Relaxed structures from a DFT study of interstitial H near the interface of orthorhombic Hf0.5Zr0.5O2(100) on amorphous Al2O3

They can include metastable forms and reference structures, such as a clean host or a free molecule. Learned potentials proposed many of the starting structures, and made any amorphous part.

A periodic cell (Al54HHf25O181Zr25, net moment 1 μB), relaxed in r2SCAN:
286
Lattice="11.3069 0 0 0.0483 11.343 0 0 0 24.4208" pbc="T T T"
O 6.134 1.655 0.026
O 7.113 3.973 0.01
O 7.756 8.537 0.016
O 3.602 8.188 0.113
O 4.427 10.803 0.118
O 1.384 3.41 0.164
O 4.69 4.505 0.192
O 8.646 6.078 0.174
H 7.061 9.241 0.444
O 10.088 10.08 0.357
O 8.979 2.16 0.499
O 11.138 6.462 0.502
O 1.783 10.98 0.538
Zr 4.136 6.403 1.047
Zr 6.309 11.204 1.032
Zr 1.898 1.646 1.142
Zr 8.865 4.204 1.145
Zr 11.088 8.329 1.226
Hf 5.524 3.069 1.443
Hf 1.072 5.071 1.414
Hf 9.851 0.598 1.542
Hf 7.552 7.109 1.542
Hf 3.237 9.737 1.474
O 3.778 1.827 1.795
O 8.156 10.946 1.978
O 10.649 4.051 2.075
O 1.538 8.586 2.064
O 5.917 6.078 2.208
O 9.436 7.89 2.426
O 0.39 1.136 2.497
O 7.294 3.398 2.548
O 2.794 5.639 2.52
O 5.018 10.251 2.545
O 3.87 7.989 2.724
O 6.032 1.251 2.755
O 1.625 3.392 2.783
O 8.351 5.643 2.811
O 10.562 10.249 2.852
O 0.374 6.391 3.108
O 7.063 8.513 3.064
O 2.607 10.957 3.131
O 9.382 1.763 3.218
O 4.854 3.918 3.231
Zr 8.772 9.653 3.681
Zr 4.322 0.648 3.765
Zr 11.138 2.888 3.782
Zr 2.107 7.428 3.788
Zr 6.556 5.103 3.894
Hf 7.555 1.834 4.084
Hf 3.054 4.088 4.118
Hf 9.878 6.365 4.08
Hf 5.309 8.671 4.095
Hf 0.78 10.899 4.103
O 3.144 2.032 4.645
O 0.932 8.857 4.645
O 7.693 11.104 4.63
O 9.987 4.33 4.665
O 5.427 6.618 4.682
O 0.133 1.281 5.144
O 2.405 5.827 5.135
O 9.2 8.092 5.09
O 6.933 3.514 5.197
O 4.666 10.396 5.161
O 5.788 1.298 5.398
O 1.293 3.557 5.415
O 8.081 5.824 5.389
O 3.546 8.132 5.377
O 10.35 10.372 5.435
O 8.831 2.011 5.843
O 4.352 4.295 5.841
O 11.114 6.56 5.817
O 6.614 8.845 5.797
O 2.069 11.08 5.847
Zr 1.935 1.79 6.422
Zr 8.745 4.08 6.424
Zr 4.221 6.369 6.412
Zr 10.997 8.633 6.402
Zr 6.5 10.9 6.407
Hf 9.974 0.609 6.734
Hf 0.957 5.145 6.733
Hf 7.763 7.419 6.711
Hf 5.487 2.872 6.76
Hf 3.25 9.699 6.753
O 6.077 6.251 7.248
O 3.777 1.71 7.308
O 10.579 3.978 7.31
O 1.531 8.569 7.293
O 8.313 10.812 7.318
O 2.732 5.653 7.721
O 0.447 1.104 7.758
O 7.257 3.406 7.781
O 9.52 7.945 7.769
O 5.047 10.193 7.822
O 8.45 5.668 7.997
O 3.899 7.952 8.005
O 10.647 10.195 8.04
O 6.143 1.149 8.052
O 1.607 3.385 8.064
O 9.395 1.762 8.498
O 4.892 3.974 8.5
O 0.374 6.283 8.462
O 7.159 8.504 8.455
O 2.68 10.8 8.512
Zr 6.621 5.161 9.024
Zr 2.121 7.383 9.018
Zr 4.386 0.579 9.063
Zr 11.103 2.861 9.07
Zr 8.839 9.709 9.092
Hf 0.817 10.82 9.309
Hf 7.601 1.858 9.431
Hf 3.092 4.007 9.374
Hf 9.881 6.391 9.358
Hf 5.383 8.581 9.411
O 5.363 6.537 9.829
O 3.185 1.966 9.945
O 0.93 8.808 9.919
O 10.056 4.366 10.002
O 7.712 11.177 9.977
O 0.182 1.187 10.332
O 2.435 5.728 10.256
O 6.997 3.587 10.379
O 9.305 8.111 10.426
O 4.74 10.329 10.529
O 8.056 5.892 10.556
O 10.301 10.435 10.64
O 5.732 1.347 10.724
O 1.301 3.476 10.736
O 3.52 8.064 10.673
O 6.794 8.898 11.007
O 8.883 2.022 11.179
O 4.354 4.233 11.228
O 11.12 6.606 11.193
O 2.105 10.911 11.202
Zr 1.881 1.551 11.551
Zr 4.105 6.277 11.648
Zr 8.624 4.171 11.671
Zr 11.067 8.758 11.659
Zr 6.523 10.868 11.714
Hf 0.806 5.056 11.904
Hf 7.889 7.427 11.971
Hf 3.397 9.544 12.122
Hf 10.012 0.618 12.18
Hf 5.344 2.749 12.216
O 5.914 6.848 12.343
O 10.456 4.12 12.668
O 2.356 5.933 12.746
O 8.449 10.683 12.713
O 3.435 1.972 12.768
O 1.513 8.541 12.799
O 0.391 1.635 12.958
O 7.096 3.406 12.987
O 8.331 5.723 13.114
O 9.687 8.091 13.145
O 11.118 10.362 13.125
O 6.127 0.929 13.223
O 5.212 9.801 13.199
O 3.822 7.714 13.446
O 7.395 8.27 13.839
O 9.421 1.976 13.921
O 1.374 3.875 13.913
Al 5.636 7.811 13.897
O 2.875 10.458 13.905
Al 10.967 2.978 13.959
O 4.421 3.822 14.119
Al 2.114 7.171 14.059
Al 8.688 9.517 14.089
Al 2.905 2.913 14.185
Al 1.206 9.928 14.2
Al 7.913 2.734 14.377
O 0.321 6.373 14.475
Al 7.691 5.753 14.759
O 5.939 6.095 14.793
Al 10.194 7.364 14.754
Al 6.412 0.339 14.851
Al 4.225 9.958 15.008
Al 4.483 5.186 15.194
O 1.586 8.435 15.296
O 7.797 10.565 15.274
O 8.092 4.151 15.429
Al 0.977 4.963 15.408
O 2.767 5.828 15.36
O 10.047 9.063 15.416
O 6.988 1.827 15.514
O 5.282 8.533 15.496
O 2.373 2.119 15.56
O 10.813 3.872 15.594
O 0.784 10.992 15.64
O 8.932 6.611 15.744
O 5.073 11.33 15.81
Al 1.675 0.915 16.505
O 3.251 9.939 16.528
Al 11.033 9.973 16.596
Al 9.377 3.994 16.66
O 4.457 4.882 16.943
Al 6.131 8.152 17
Al 2.227 8.642 16.953
Al 8.229 10.307 16.97
Al 7.329 1.986 17.207
O 1.181 5.222 17.227
O 9.081 2.332 17.269
O 7.87 8.633 17.337
O 6.658 6.46 17.419
Al 2.937 5.659 17.475
O 9.832 10.913 17.454
Al 4.351 11.005 17.494
O 0.487 1.416 17.74
Al 8.571 6.885 17.677
O 7.312 0.293 17.765
O 3.106 7.381 17.771
O 0.737 9.178 17.815
O 2.8 0.639 17.853
O 6.445 3.21 17.942
Al 5.951 4.857 17.895
O 5.36 9.425 17.926
O 8.987 5.076 17.99
Al 10.132 1.221 18.181
O 10.35 7.148 18.246
Al 0.229 5.846 18.597
O 5.063 0.292 19.008
Al 1.657 1.094 19.169
O 3.117 5.348 19.3
Al 0.061 8.338 19.298
Al 6.895 0.094 19.478
O 1.225 6.995 19.491
Al 4.999 9.235 19.61
O 1.667 2.846 19.743
O 5.856 4.957 19.653
O 8.001 6.803 19.704
O 10.18 2.09 19.764
O 10.85 4.723 19.769
Al 3.067 7.245 19.76
O 3.221 9.207 19.83
O 4.998 7.494 19.866
Al 9.04 5.122 19.951
O 0.537 11.193 19.96
O 8.741 0.152 20.059
O 9.843 8.91 20.107
Al 3.046 3.881 20.24
O 4.441 2.835 20.295
O 8.116 3.684 20.296
Al 6.317 6.47 20.315
Al 4.452 1.084 20.448
O 6.785 1.624 20.368
Al 0.068 3.185 20.403
Al 6.263 3.38 20.417
O 6.399 10.021 20.378
O 2.768 0.552 20.511
Al 8.581 1.957 20.637
Al 10.254 10.6 20.634
Al 2.061 10.248 20.741
O 0.837 8.942 20.964
Al 8.941 7.689 21.122
O 9.313 5.971 21.567
O 3.046 7.178 21.809
O 2.514 4.286 21.936
O 5.001 0.31 21.982
O 7.75 8.676 21.986
O 0.195 2.746 22.111
O 6.392 6.237 22.054
Al 6.319 10.313 22.131
O 6.195 3.545 22.234
O 8.706 2.065 22.405
O 0.479 6.33 22.432
Al 0.312 8.093 22.399
O 2.789 10.102 22.413
O 10.315 10.59 22.388
Al 2.143 5.894 22.643
O 5.314 8.894 22.586
O 9.899 7.996 22.837
Al 3.601 8.563 22.811
Al 1.767 2.979 22.913
Al 6.609 7.739 23.037
Al 3.631 0.154 23.108
Al 7.224 2.515 23.333
Al 10.072 5.976 23.289
Al 8.922 9.617 23.317
O 2.701 1.598 23.387
Al 10.165 2.449 23.416
Al 6.035 4.98 23.383
O 7.459 10.817 23.396
O 10.047 4.202 23.774
O 0.823 8.933 23.823
Al 0.269 10.683 23.821
O 11.139 1.096 24.225
O 5.956 6.724 24.34
O 2.421 5.839 24.374

A periodic cell (Al54HHf25O181Zr25, net moment 1 μB), relaxed in r2SCAN:
286
Lattice="11.3069 0 0 0.0483 11.343 0 0 0 24.4208" pbc="T T T"
O 6.147 1.591 0.025
O 7.119 3.946 -0.002
O 3.615 8.22 0.11
O 7.615 8.681 0.097
O 1.381 3.432 0.15
O 4.707 4.497 0.228
O 8.617 6.111 0.157
O 10.09 10.098 0.371
O 9.029 2.169 0.537
O 11.121 6.474 0.515
O 1.798 10.983 0.545
Zr 6.553 11.058 0.967
Zr 1.898 1.671 1.13
Zr 8.858 4.24 1.146
Zr 4.144 6.397 1.063
Zr 11.082 8.348 1.24
Hf 5.552 2.996 1.427
Hf 1.067 5.086 1.419
Hf 7.558 7.221 1.515
Hf 3.18 9.719 1.521
Hf 9.908 0.624 1.572
O 3.785 1.775 1.769
O 10.652 4.053 2.076
O 1.544 8.56 2.071
O 8.268 10.916 2.058
O 5.927 6.185 2.234
O 9.447 7.908 2.434
O 0.429 1.141 2.51
O 7.309 3.406 2.537
O 2.796 5.635 2.523
O 5.029 10.221 2.468
O 6.083 1.222 2.717
O 3.851 7.987 2.744
O 1.642 3.39 2.763
O 8.362 5.668 2.794
O 10.639 10.226 2.85
O 0.377 6.381 3.117
O 7.089 8.569 3.095
O 9.411 1.767 3.24
O 4.873 3.923 3.196
O 2.623 10.916 3.151
Zr 4.372 0.622 3.707
Zr 8.833 9.67 3.717
Zr 11.158 2.898 3.787
Zr 2.11 7.405 3.816
Zr 6.579 5.114 3.856
Hf 7.563 1.832 4.077
Hf 3.083 4.065 4.106
Hf 9.877 6.359 4.081
Hf 5.327 8.654 4.085
Hf 0.806 10.896 4.126
O 3.163 2.002 4.615
O 10.001 4.331 4.668
O 5.44 6.609 4.696
O 0.949 8.85 4.66
O 7.717 11.114 4.652
O 0.144 1.279 5.149
O 2.423 5.805 5.136
O 9.22 8.079 5.107
O 4.69 10.383 5.135
O 6.943 3.52 5.184
O 5.8 1.296 5.377
O 1.311 3.547 5.404
O 8.088 5.822 5.383
O 3.555 8.117 5.392
O 10.358 10.366 5.431
O 4.356 4.276 5.836
O 11.138 6.555 5.819
O 6.622 8.838 5.81
O 8.839 2.014 5.85
O 2.082 11.07 5.862
Zr 1.957 1.781 6.41
Zr 8.749 4.077 6.42
Zr 4.235 6.355 6.413
Zr 11.01 8.621 6.41
Zr 6.513 10.896 6.396
Hf 9.982 0.611 6.735
Hf 5.503 2.864 6.747
Hf 0.97 5.133 6.732
Hf 7.771 7.415 6.712
Hf 3.269 9.687 6.751
O 3.793 1.702 7.301
O 10.589 3.972 7.306
O 6.089 6.243 7.254
O 1.544 8.565 7.301
O 8.324 10.807 7.322
O 2.741 5.646 7.725
O 0.461 1.101 7.756
O 7.266 3.401 7.779
O 9.53 7.94 7.776
O 5.057 10.188 7.817
O 6.156 1.143 8.042
O 8.46 5.662 7.997
O 3.911 7.944 8.01
O 10.659 10.191 8.036
O 1.62 3.379 8.058
O 9.406 1.755 8.499
O 4.901 3.968 8.494
O 0.382 6.276 8.462
O 7.17 8.496 8.463
O 2.693 10.793 8.514
Zr 6.628 5.157 9.023
Zr 2.128 7.38 9.018
Zr 4.394 0.576 9.055
Zr 11.115 2.858 9.063
Zr 8.848 9.707 9.089
Hf 0.829 10.819 9.304
Hf 7.608 1.855 9.425
Hf 3.102 4.005 9.369
Hf 9.889 6.389 9.357
Hf 5.391 8.576 9.409
O 5.369 6.532 9.832
O 3.192 1.962 9.941
O 0.936 8.807 9.921
O 10.064 4.362 10.001
O 7.718 11.175 9.977
O 0.189 1.185 10.331
O 2.44 5.724 10.259
O 7.004 3.582 10.377
O 9.31 8.109 10.43
O 4.745 10.327 10.526
O 8.063 5.89 10.556
O 10.306 10.435 10.638
O 5.738 1.346 10.718
O 1.308 3.474 10.732
O 3.525 8.06 10.674
O 6.798 8.897 11.012
O 8.887 2.022 11.178
O 4.361 4.232 11.224
O 11.128 6.606 11.191
O 2.109 10.911 11.201
Zr 1.886 1.553 11.549
Zr 4.109 6.274 11.649
Zr 8.631 4.169 11.668
Zr 11.07 8.759 11.656
Zr 6.528 10.868 11.708
Hf 0.812 5.057 11.896
Hf 7.894 7.426 11.969
Hf 3.398 9.544 12.114
Hf 10.018 0.619 12.173
Hf 5.35 2.747 12.208
O 5.917 6.85 12.342
O 10.464 4.124 12.665
O 8.453 10.685 12.709
O 3.439 1.977 12.767
O 2.358 5.929 12.752
O 1.514 8.541 12.798
O 0.392 1.639 12.956
O 7.097 3.411 12.983
O 8.336 5.724 13.114
O 9.689 8.096 13.147
O 11.119 10.364 13.126
O 6.13 0.931 13.219
O 5.21 9.802 13.197
O 3.821 7.715 13.445
O 7.398 8.271 13.842
O 9.419 1.985 13.924
O 1.377 3.869 13.929
Al 5.635 7.818 13.889
O 2.872 10.463 13.896
Al 10.966 2.982 13.957
O 4.422 3.828 14.121
Al 2.112 7.175 14.056
Al 8.688 9.522 14.085
Al 2.912 2.911 14.189
Al 1.206 9.933 14.198
Al 7.911 2.745 14.377
O 0.32 6.38 14.476
Al 6.413 0.35 14.848
Al 7.688 5.767 14.753
O 5.937 6.106 14.794
Al 10.193 7.371 14.755
Al 4.225 9.965 14.993
Al 4.486 5.192 15.194
O 1.579 8.441 15.296
O 7.799 10.578 15.269
O 8.078 4.164 15.429
Al 0.971 4.968 15.405
O 2.766 5.832 15.369
O 10.04 9.07 15.422
O 6.979 1.841 15.515
O 5.278 8.542 15.487
O 2.403 2.102 15.566
O 10.802 3.886 15.592
O 0.782 10.997 15.642
O 8.932 6.615 15.747
O 5.073 11.335 15.802
Al 1.684 0.911 16.508
O 3.24 9.952 16.512
Al 11.031 9.979 16.597
Al 9.366 4.025 16.653
O 4.46 4.894 16.946
Al 6.132 8.165 16.984
Al 2.22 8.652 16.951
Al 8.235 10.322 16.962
Al 7.324 2.01 17.207
O 1.17 5.228 17.225
O 9.077 2.358 17.254
O 7.867 8.651 17.333
O 6.654 6.479 17.418
Al 2.929 5.666 17.458
O 9.837 10.932 17.457
Al 4.347 11.009 17.476
O 0.497 1.432 17.738
Al 8.558 6.901 17.68
O 7.331 0.314 17.763
O 3.096 7.388 17.768
O 0.729 9.182 17.821
O 2.794 0.629 17.872
Al 5.949 4.881 17.905
O 5.341 9.426 17.906
O 6.446 3.231 17.959
O 8.965 5.092 17.997
Al 10.138 1.252 18.146
O 10.335 7.155 18.252
Al 0.216 5.849 18.595
O 5.073 0.306 18.973
Al 1.654 1.101 19.181
O 3.106 5.351 19.287
Al 0.041 8.337 19.303
Al 6.898 0.1 19.466
O 1.211 6.995 19.488
Al 4.975 9.233 19.582
O 5.857 4.985 19.667
O 7.978 6.832 19.715
Al 3.049 7.24 19.746
O 10.158 2.075 19.753
O 1.651 2.846 19.755
O 10.832 4.723 19.763
O 3.2 9.214 19.806
O 4.976 7.504 19.885
Al 9.024 5.141 19.958
O 0.539 11.201 19.975
O 8.706 0.142 20.116
O 9.826 8.919 20.122
Al 3.028 3.893 20.237
O 4.43 2.853 20.276
O 8.113 3.692 20.308
O 6.391 10.002 20.329
Al 4.474 1.104 20.405
O 6.766 1.636 20.357
Al 0.041 3.182 20.397
Al 6.257 3.401 20.411
Al 6.304 6.495 20.351
O 2.784 0.558 20.533
Al 8.566 1.957 20.65
Al 2.038 10.242 20.718
Al 10.239 10.609 20.655
O 0.82 8.937 20.96
Al 8.905 7.713 21.138
O 9.304 5.997 21.564
O 3.033 7.167 21.792
O 5.021 0.302 21.929
O 2.485 4.302 21.927
O 7.718 8.727 22.014
O 0.163 2.754 22.106
O 6.407 6.299 22.089
Al 6.385 10.3 22.071
O 6.167 3.566 22.23
O 8.686 2.077 22.42
O 0.455 6.357 22.44
Al 0.269 8.118 22.406
O 2.768 10.09 22.384
O 10.323 10.584 22.404
Al 2.115 5.904 22.646
O 5.29 8.966 22.657
Al 3.558 8.538 22.79
Al 1.734 2.998 22.899
O 9.859 8.008 22.865
Al 3.579 0.203 22.951
Al 6.615 7.806 23.141
Al 7.177 2.499 23.313
Al 10.047 5.996 23.296
O 7.481 10.885 23.345
O 2.686 1.62 23.355
Al 10.146 2.461 23.436
Al 6.044 5.003 23.402
Al 8.877 9.603 23.394
O 10.036 4.223 23.774
O 0.819 8.94 23.826
Al 0.261 10.691 23.82
H 4.861 9.996 24.035
O 11.168 1.11 24.224
O 5.924 6.715 24.348
O 2.42 5.862 24.371
O 4.406 10.791 24.41

A periodic cell (Al54HHf25O181Zr25, charge +1), relaxed in r2SCAN:
286
Lattice="11.3069 0 0 0.0483 11.343 0 0 0 24.4208" pbc="T T T"
O 6.152 1.643 0.078
O 1.413 3.458 0.146
O 4.743 4.603 0.095
O 3.504 8.234 0.079
O 4.501 10.77 0.063
O 8.609 6.116 0.156
O 5.972 7.336 0.178
O 8.923 2.131 0.414
O 8.119 8.856 0.436
O 10.222 10.17 0.379
O 11.119 6.476 0.515
O 1.867 11.021 0.49
Zr 4.168 6.474 1.026
Zr 6.341 11.217 1.002
Zr 1.925 1.705 1.126
Zr 8.861 4.241 1.133
H 8.271 9.595 1.087
Zr 11.094 8.355 1.22
Hf 5.553 3.13 1.447
Hf 1.093 5.102 1.415
Hf 9.909 0.635 1.524
Hf 7.578 7.175 1.536
Hf 3.253 9.759 1.461
O 3.813 1.857 1.762
O 8.177 10.921 1.912
O 10.656 4.021 2.027
O 5.958 5.967 2.12
O 1.535 8.621 2.062
O 0.435 1.147 2.475
O 7.322 3.409 2.516
O 2.852 5.664 2.5
O 9.54 7.899 2.535
O 5.09 10.259 2.471
O 6.076 1.251 2.686
O 3.898 8.022 2.696
O 1.646 3.419 2.763
O 8.383 5.667 2.8
O 10.551 10.316 2.878
O 0.426 6.344 3.122
O 7.109 8.523 3.098
O 2.653 10.958 3.123
O 9.395 1.777 3.18
O 4.878 3.888 3.233
Zr 4.353 0.673 3.742
Zr 11.158 2.902 3.77
Zr 2.132 7.436 3.782
Zr 8.841 9.65 3.786
Zr 6.59 5.127 3.877
Hf 7.58 1.851 4.075
Hf 3.075 4.102 4.112
Hf 9.908 6.377 4.088
Hf 5.344 8.681 4.092
Hf 0.815 10.902 4.099
O 3.161 2.032 4.618
O 10.005 4.326 4.645
O 5.438 6.627 4.637
O 0.94 8.856 4.636
O 7.714 11.126 4.601
O 0.146 1.283 5.119
O 2.428 5.84 5.125
O 9.216 8.096 5.139
O 4.693 10.413 5.122
O 6.954 3.532 5.17
O 5.807 1.315 5.363
O 1.319 3.562 5.399
O 8.108 5.836 5.379
O 3.571 8.144 5.362
O 10.362 10.366 5.437
O 8.846 2.014 5.819
O 4.365 4.303 5.827
O 11.137 6.564 5.82
O 6.633 8.857 5.795
O 2.085 11.082 5.835
Zr 1.949 1.794 6.416
Zr 8.758 4.088 6.418
Zr 4.233 6.377 6.405
Zr 11.02 8.63 6.426
Zr 6.508 10.915 6.401
Hf 9.984 0.617 6.733
Hf 5.497 2.881 6.749
Hf 0.975 5.145 6.734
Hf 7.778 7.421 6.726
Hf 3.267 9.704 6.748
O 6.089 6.247 7.229
O 3.79 1.713 7.29
O 10.593 3.978 7.297
O 1.555 8.576 7.289
O 8.322 10.814 7.301
O 0.46 1.108 7.739
O 2.75 5.66 7.709
O 7.268 3.408 7.758
O 9.538 7.945 7.782
O 5.059 10.202 7.8
O 6.152 1.153 8.035
O 8.461 5.67 7.992
O 3.915 7.956 7.995
O 10.658 10.201 8.033
O 1.62 3.389 8.057
O 9.403 1.761 8.484
O 4.901 3.969 8.49
O 0.387 6.282 8.457
O 7.167 8.504 8.453
O 2.692 10.803 8.501
Zr 6.632 5.156 9.02
Zr 2.137 7.377 9.019
Zr 4.396 0.579 9.061
Zr 11.115 2.861 9.065
Zr 8.851 9.708 9.093
Hf 0.831 10.814 9.306
Hf 7.609 1.848 9.426
Hf 3.107 3.997 9.378
Hf 9.894 6.385 9.365
Hf 5.391 8.574 9.413
O 5.373 6.531 9.822
O 3.187 1.957 9.941
O 0.933 8.801 9.909
O 10.065 4.356 10.001
O 7.705 11.167 9.967
O 2.449 5.721 10.247
O 0.189 1.183 10.314
O 7.014 3.581 10.358
O 9.303 8.106 10.422
O 4.739 10.326 10.517
O 8.064 5.881 10.553
O 10.303 10.431 10.631
O 5.734 1.345 10.727
O 1.306 3.472 10.737
O 3.527 8.055 10.669
O 6.786 8.887 11.01
O 8.881 2.007 11.174
O 4.36 4.219 11.227
O 11.124 6.594 11.189
O 2.103 10.903 11.197
Zr 1.871 1.543 11.551
Zr 4.1 6.264 11.649
Zr 8.618 4.154 11.671
Zr 11.064 8.749 11.651
Zr 6.515 10.859 11.717
Hf 0.792 5.038 11.915
Hf 7.88 7.412 11.967
Hf 3.393 9.532 12.122
Hf 10.002 0.603 12.181
Hf 5.326 2.731 12.235
O 5.908 6.827 12.345
O 10.443 4.099 12.674
O 2.353 5.908 12.748
O 8.441 10.67 12.7
O 3.418 1.96 12.777
O 1.508 8.523 12.791
O 0.376 1.623 12.953
O 7.087 3.391 12.993
O 8.323 5.702 13.114
O 9.671 8.074 13.122
O 11.111 10.345 13.115
O 6.112 0.918 13.235
O 5.201 9.79 13.193
O 3.813 7.696 13.444
O 7.382 8.255 13.833
O 9.402 1.953 13.929
O 1.352 3.862 13.924
Al 5.627 7.792 13.899
O 2.864 10.437 13.907
Al 10.948 2.956 13.97
O 4.403 3.799 14.133
Al 2.103 7.152 14.055
Al 8.667 9.503 14.077
Al 2.882 2.896 14.197
Al 1.194 9.908 14.193
Al 7.891 2.708 14.39
O 0.301 6.351 14.461
Al 10.171 7.343 14.725
Al 7.675 5.71 14.753
O 5.928 6.072 14.801
Al 6.378 0.33 14.867
Al 4.201 9.934 15.019
Al 4.468 5.168 15.201
O 1.563 8.414 15.29
O 7.766 10.553 15.251
Al 0.945 4.946 15.414
O 2.752 5.813 15.375
O 10.018 9.038 15.391
O 6.948 1.822 15.54
O 8.074 4.119 15.456
O 5.258 8.51 15.5
O 2.334 2.103 15.566
O 10.787 3.845 15.613
O 0.765 10.968 15.629
O 8.912 6.59 15.725
O 5.046 11.303 15.829
Al 1.639 0.894 16.507
O 3.217 9.919 16.537
Al 10.995 9.959 16.569
Al 9.358 3.94 16.697
Al 8.191 10.276 16.94
O 4.44 4.867 16.956
Al 6.097 8.119 17.009
Al 2.177 8.631 16.952
Al 7.292 1.955 17.238
O 1.145 5.236 17.229
O 9.039 2.289 17.334
O 7.839 8.601 17.313
O 6.642 6.43 17.438
O 9.786 10.878 17.416
Al 2.91 5.664 17.465
Al 4.317 10.961 17.511
Al 8.55 6.861 17.602
O 7.24 0.241 17.74
O 0.433 1.371 17.738
O 3.071 7.386 17.777
O 0.681 9.164 17.808
O 2.785 0.643 17.855
Al 5.926 4.837 17.917
O 5.33 9.374 17.95
O 6.409 3.167 18.035
O 8.949 5.07 17.997
Al 10.082 1.137 18.265
O 10.282 7.15 18.251
Al 0.189 5.863 18.593
O 5.025 0.153 19.083
Al 1.614 1.129 19.146
O 3.089 5.371 19.294
Al 11.282 8.338 19.292
Al 6.918 0.026 19.465
O 1.171 7.022 19.488
O 1.659 2.89 19.705
O 5.801 4.919 19.684
Al 3.019 7.271 19.748
Al 4.992 9.259 19.651
O 10.21 2.141 19.774
O 10.813 4.775 19.794
O 7.897 6.777 19.828
O 8.839 0.173 19.908
O 4.954 7.498 19.912
O 3.193 9.23 19.852
O 0.495 11.205 19.936
Al 8.997 5.141 19.975
O 4.43 2.799 20.243
Al 3.058 3.891 20.209
O 9.748 8.88 20.16
O 6.842 1.557 20.305
Al 6.273 3.284 20.302
O 8.099 3.68 20.282
Al 4.385 1.06 20.436
Al 0.078 3.243 20.397
Al 6.219 6.422 20.368
O 6.488 9.966 20.421
O 2.7 0.591 20.502
Al 8.613 1.968 20.596
Al 10.255 10.565 20.645
Al 2.001 10.284 20.702
O 0.754 8.987 20.942
Al 8.858 7.664 21.208
O 9.252 5.95 21.628
O 2.932 7.228 21.793
O 2.559 4.316 21.92
O 4.951 0.313 21.964
O 0.238 2.8 22.102
Al 6.232 10.33 22.146
O 6.247 3.302 22.172
O 6.107 6.145 22.172
O 7.651 8.548 22.22
O 8.787 2.012 22.355
O 0.444 6.318 22.439
Al 0.293 8.085 22.375
O 5.131 8.928 22.442
O 2.664 10.197 22.409
O 10.263 10.611 22.401
Al 2.12 5.905 22.643
O 9.89 8.019 22.841
Al 3.419 8.627 22.79
Al 1.805 3.02 22.9
Al 6.302 7.718 22.971
Al 3.599 0.174 23.125
Al 5.974 4.676 23.214
Al 10.053 5.982 23.302
O 2.755 1.663 23.394
Al 7.375 2.396 23.401
Al 10.213 2.467 23.376
Al 8.927 9.607 23.362
O 7.385 10.806 23.415
O 10.031 4.207 23.774
O 0.839 8.935 23.784
Al 0.339 10.711 23.789
O 11.198 1.149 24.213
O 7.128 3.945 24.365
O 2.434 5.87 24.371
